| compound | symmetry | system | functional | remark | surface energy [J m⁻²] |
|---|---|---|---|---|---|
| thenardite-type Cd2SiO4 | - | (111) facet | r2SCAN meta-GGA | - | 0.82 |
| Sc4ZrC4 | I4/m, #87 | (001) facet | r2SCAN meta-GGA | - | 1.27 |
| CsC8 | P6_3/mmc, #194 | (0001) facet | r2SCAN meta-GGA | perhaps lowered by a distortion | 0.19 |
| SnGe2 | P-3m1, #164 | (10-10) facet | r2SCAN meta-GGA | - | 0.94 |
| TiTa4N5 | P-62m, #189 | (11-21) facet | r2SCAN meta-GGA | - | 2.97 |
| Tl3ScIn2Se6 | C2/m, #12 | (001) facet | r2SCAN+rVV10 | may be polar | 0.66 |
| Li3Ga2N3 | P3m1, #156 | (11-20) facet | r2SCAN meta-GGA | - | 1.50 |
| HfAl8C7 | R-3m, #166 | (10-11) facet | r2SCAN meta-GGA | - | 1.96 |
| Ag2GaAl2C | P-3m1, #164 | (0001) facet | r2SCAN meta-GGA | - | 0.87 |
| CrICl | Pmmn, #59 | (011) facet | r2SCAN+rVV10 | - | 0.15 |
| AcAl2 | Fd-3m, #227 | (100) facet | r2SCAN meta-GGA | - | 1.06 |
| Cs4AsCl3 | P21 | (10-1) surface | r2SCAN+rVV10 | - | 0.17 |
| NaCaBiMoO6 | P21 | (101) surface | r2SCAN meta-GGA | - | 0.55 |
| NaLaTi2O6 | Pmc21 | (011) surface | r2SCAN meta-GGA | - | 1.15 |
| Sb(SeO3)F3 | C2/m, #12 | (001) facet | r2SCAN+rVV10 | - | 0.10 |
| Ti2BN | Pmma | (201) surface | r2SCAN meta-GGA | - | 2.77 |
| Co6AlGe | P4/mmm, #123 | (100) facet | r2SCAN meta-GGA | - | 1.96 |
| Ba3La2Bi3 | P63/mcm | (0001) surface | r2SCAN+rVV10 | - | 0.64 |
| L12 ScAl3 | Pm-3m | (111) surface | r2SCAN meta-GGA | - | 1.35 |
| Ba5Pt2Ga2O5 | P4/nmm, #129 | (112) facet | r2SCAN meta-GGA | - | 0.53 |
| PaNi5 | P6/mmm, #191 | (10-10) facet | r2SCAN meta-GGA | - | 2.30 |
| HfSe3 | P2_1/m, #11 | (10-2) facet | r2SCAN+rVV10 | - | 0.37 |
| Li5SbTe | P4/mmm | (101) surface | r2SCAN+rVV10 | - | 0.43 |
| PaOBr3 | C2/m | (100) surface | r2SCAN+rVV10 | - | 0.11 |